Calculated properties

## InGaSb2O8 in P-1
DFT-LDA results
formation energy from the elements: -1.66 eV/atom